tetragonal ordered Sn0.5Si0.5O2 (No. 113), v_Si^× defect, 24-atom cell, from the pure elements; DFT (LDA); formation energy 14.58 eV
cubic BaSnO3 (Pm-3m), neutral O vacancy, 40-atom cell, from the pure elements; DFT-PBE; formation energy 3.53 eV
2H-MoTe2, v_Te^× defect, under -2% of biaxial strain in the (0001) plane, 24-atom cell, Te-rich; DFT (LDA); formation energy 2.79 eV
rhombohedral ordered PbSe0.5Te0.5 (No. 166), Te_i^× defect, 28-atom cell, from the pure elements; DFT (LDA) (remark: doubtful); formation energy 2.25 eV
NiFe (R-3m), neutral Ni-on-Fe antisite, 32-atom cell, Ni-rich; PET-OMat-S (machine-learned potential); formation energy -0.20 eV
orthorhombic IrO5W (No. 38), Ir_W^× defect, 28-atom cell, from the pure elements; DFT-r2SCAN; formation energy 5.50 eV
trigonal Al6OZr10 (No. 162), v_Zr^× defect (site 3 of 3), 34-atom cell, from the pure elements; MACE-MPA-0 (machine-learned potential); formation energy 2.34 eV
TaNbP2 (Cm), neutral Kr interstitial, 36-atom cell, from the pure elements; PET-MAD-S 1.6 (machine-learned potential); formation energy 12.58 eV
Sn3Si7 (Cm), neutral Si vacancy (site 1 of 7), 30-atom cell, Sn-rich; DFT-r2SCAN (remark: doubtful); formation energy 2.03 eV
trigonal CdMgTe3Zn (No. 156), Zn_Mg^× defect (site 2 of 2), 48-atom cell, from the pure elements; DFT-PBEsol; formation energy 0.91 eV
LaYTa2O8 (C2), neutral Cu interstitial, 24-atom cell, from the pure elements; RPBE (remark: doubtful: it includes the strain energy of another functional's geometry); formation energy 4.79 eV
WMo3Se3S3Te2 (Pm), neutral Te vacancy (next to 1 Mo and 2 W), 24-atom cell, from the pure elements; optB88-vdW (remark: doubtful: it includes the strain energy of another functional's geometry); formation energy 1.61 eV
YSc2In3N6 (P3m1), neutral In vacancy (site 1 of 3), 36-atom cell, from the pure elements; SevenNet-0+D3(BJ) (machine-learned potential); formation energy 1.58 eV
rhombohedral CoGe4Ni (No. 166), Ge_Co^× defect, 24-atom cell, from the pure elements; PET-OMat-S (machine-learned potential); formation energy 2.15 eV
trigonal AuCu2I3 (No. 156), v_Cu^× defect (site 4 of 4), 36-atom cell, from the pure elements; DFT (LDA) (remark: doubtful: it includes the strain energy of another functional's geometry); formation energy -0.33 eV
GeSi7 (P1), neutral Ge-on-Si antisite (site 3 of 7), 32-atom cell, Ge-rich; DFT-PBEsol; formation energy 0.05 eV
orthorhombic AlCdInO4 (No. 74), Al_i^× defect, 28-atom cell, from the pure elements; DFT-PBEsol; formation energy 0.94 eV
orthorhombic CNNb2 (No. 44), N_C^× defect, 32-atom cell, from the pure elements; DFT-r2SCAN; formation energy -2.23 eV
orthorhombic Al3As2P (No. 21), Al_As^× defect (site 1 of 3), 24-atom cell, from the pure elements; MACE-MPA-0 (machine-learned potential); formation energy 2.61 eV
tetragonal GaPt6Sn (No. 123), v_Sn^× defect, 32-atom cell, from the pure elements; PET-MAD-S 1.6 (machine-learned potential); formation energy 2.41 eV
monoclinic Mo2SSe2Te5W2 (No. 8), v_Te^× defect (site 5 of 5), 24-atom cell, from the pure elements; DFT (LDA) (remark: doubtful: it includes the strain energy of another functional's geometry); formation energy 2.64 eV
monoclinic MnNaO2 (No. 13), O_i^× defect, 32-atom cell, from the pure elements; DFT-r2SCAN (remark: doubtful: it includes the strain energy of another functional's geometry); formation energy 1.49 eV
trigonal CGeSi2 (No. 156), Si_Ge^× defect (site 2 of 2), 32-atom cell, from the pure elements; DFT-r2SCAN; formation energy -0.27 eV
GaAs (P-3m1), neutral As vacancy, 36-atom cell, As-rich; MACE-MPA-0 (machine-learned potential); formation energy 0.30 eV
Cd3S2Se (P3m1), neutral Se vacancy, 24-atom cell, from the pure elements; DFT-PBE (remark: doubtful: it includes the strain energy of another functional's geometry); formation energy 2.17 eV
trigonal MoS2Se2V (No. 156), Va_S^× defect (next to 3 Mo), 24-atom cell, from the pure elements; PBE+D3(BJ); formation energy 3.52 eV
CaYPS (Pmmm), neutral S vacancy, under -1.6% of biaxial strain in the (100) plane (on the ordered crystal's own axes), 32-atom cell, from the pure elements; DFT-PBEsol; formation energy 4.49 eV
trigonal SeTe2Zn3 (No. 156), O_i^× defect, 36-atom cell, from the pure elements; DFT-PBE (remark: doubtful: it includes the strain energy of another functional's geometry); formation energy 0.24 eV
trigonal Ag3In (No. 164), v_In^× defect, 36-atom cell, Ag-rich; DFT-PBEsol; formation energy 0.20 eV
tetragonal ordered Sn0.25Si0.25Ge0.5 (No. 115), Sn_Ge^× defect, 32-atom cell, from the pure elements; DFT-r2SCAN; formation energy 0.30 eV
SnSi5C6 (P31m), neutral H interstitial, 36-atom cell, from the pure elements; MACE-MPA-0 (machine-learned potential); formation energy 1.52 eV
trigonal Pt3S2Se4 (No. 156), v_Pt^× defect (site 3 of 3), 36-atom cell, from the pure elements; DFT (LDA) (remark: doubtful: it includes the strain energy of another functional's geometry); formation energy 3.50 eV